Compound & Space group & Theory & Computed band gap [eV] \\
\hline
PtSiP & Pbca, orthorhombic & HSE06 & 0.53 \\
Ba$_2$Pd$_4$Si$_3$ & Cmce, orthorhombic & HSE06 & 0.00 \\